Simulation summary

| Crystal | Symmetry | System | Functional | Remark | Electronic DOS in a window of about ±0.2 eV centered on the Fermi energy [states/eV per atom] |
|---|---|---|---|---|---|
| intermetallic CoAuSn4 | - | thin film exposing the (10-10) face, ~8 Å thick ({211} of the parent cubic lattice), outermost Sn replaced by Sb | PBEsol | doubtful: a label or description may not fit the structure that was computed | 0.554 |
| intermetallic LaCuIn (10-10) surface | P-62m | 6.4 Å thick layer | AM05 | - | 0.974 |